Computed values

Q: What does r2SCAN+rVV10 with HSE06 band edges give for Fm-3m LaSb(100) on Fm-3m KH(100) (remark: this method failed a lab check: a barrier's change between two metals on one substrate)?
A: The electron Schottky barrier is 1.18 eV and the hole Schottky barrier is 3.33 eV.

Q: What does r2SCAN+rVV10 with HSE06 band edges give for trigonal SiO₂(101̄0) covered by monoclinic Nb₆C₅(111̄) (remark: this method failed a lab check: a barrier's change between two metals on one substrate)?
A: The electron Schottky barrier is 3.75 eV and the hole Schottky barrier is 4.11 eV.

Task: estimate the r2SCAN with HSE06 band edges result for a ZrSi₂/Si(110) Schottky junction, with Te segregation (remark: this method failed a lab check: a barrier's change on adding atoms).
Answer: electron Schottky barrier 0.388 eV and hole Schottky barrier 0.731 eV

Q: What does r2SCAN+rVV10 with HSE06 band edges give for cubic AlSb(100) covered by tetragonal Ba₂Nb₅O₉(001), coincidence cell 2 (remark: this method failed a lab check: a barrier's change between two metals on one substrate)?
A: The electron Schottky barrier is 1.11 eV and the hole Schottky barrier is 0.446 eV.

Q: What does r2SCAN+rVV10 with HSE06 band edges give for Fm-3m Au(110) on Fd-3m MgAl2O4(110) (remark: this method failed a lab check: a barrier's change between two metals on one substrate)?
A: The electron Schottky barrier is 3.99 eV and the hole Schottky barrier is 3.28 eV.

Q: What does r2SCAN with hybrid band edges give for amorphous AlLuO₃ on top of GaN (remark: a learned potential made the glass; this method failed a lab check: barrier for electrons)?
A: The conduction-band offset ΔEc (insulator minus the semiconductor) is 1.91 eV.

Task: estimate the r2SCAN+rVV10 with HSE06 band edges result for antifluorite K₂Te(110) covered by orthorhombic Co₂Si(101), coincidence cell 2 (remark: this method failed a lab check: a barrier's change between two metals on one substrate).
Answer: electron Schottky barrier 0.319 eV and hole Schottky barrier 2.46 eV

Q: What does r2SCAN+rVV10 with HSE06 band edges give for tetragonal ZnF₂(100) covered by hexagonal V₂AlC(0001), coincidence cell 2 (remark: this method failed a lab check: a barrier's change between two metals on one substrate)?
A: The electron Schottky barrier is 1.51 eV and the hole Schottky barrier is 4.64 eV.

Task: estimate the r2SCAN+rVV10 with HSE06 band edges result for perovskite CaSnO₃(001) covered by TiSi₂(111) (Fddd) (remark: this method failed a lab check: a barrier's change between two metals on one substrate).
Answer: electron Schottky barrier 0.605 eV and hole Schottky barrier 3.60 eV

Task: estimate the r2SCAN with HSE06 band edges result for an ErSb/Cd₂SeTe(110) Schottky junction (remark: this method failed a lab check: a barrier's change between two contacts on one III–V crystal; this method failed a lab check: a barrier's change between two nitrides or other such compounds on Si or Ge; 4f levels left out).
Answer: electron Schottky barrier -0.310 eV and hole Schottky barrier 1.41 eV

Q: What does r2SCAN+rVV10 with HSE06 band edges give for rhombohedral CaSnF₆(112̄0) covered by cubic BaNbO₃(111), coincidence cell 2 (remark: this method failed a lab check: a barrier's change between two metals on one substrate)?
A: The electron Schottky barrier is 0.620 eV and the hole Schottky barrier is 7.35 eV.

Task: estimate the r2SCAN+rVV10 with HSE06 band edges result for cubic ZnS(110) covered by orthorhombic YSi(111) (remark: this method failed a lab check: a barrier's change between two metals on one substrate).
Answer: electron Schottky barrier 1.20 eV and hole Schottky barrier 2.20 eV

Q: What does r2SCAN+rVV10 with HSE06 band edges give for rhombohedral Al₂O₃(0001) covered by tetragonal TaO₂(101), coincidence cell 4 (remark: this method failed a lab check: a barrier's change between two metals on one substrate)?
A: The electron Schottky barrier is 3.71 eV and the hole Schottky barrier is 4.48 eV.

Q: What does r2SCAN+rVV10 with HSE06 band edges give for cubic ZnSe(110) covered by TaN(101̄0) (P6̄m2) (remark: this method failed a lab check: a barrier's change between two metals on one substrate)?
A: The electron Schottky barrier is 1.83 eV and the hole Schottky barrier is 0.516 eV.

Task: estimate the r2SCAN+rVV10 with HSE06 band edges result for V(110) on MgTiO3(10−14) (ilmenite structure).
Answer: electron Schottky barrier 0.878 eV

Task: estimate the r2SCAN+rVV10 with HSE06 band edges result for cubic BAs(111)B covered by tetragonal Ti₅Si₄(100), coincidence cell 3 (remark: this method failed a lab check: a barrier's change between two metals on one substrate).
Answer: electron Schottky barrier 1.29 eV and hole Schottky barrier 0.467 eV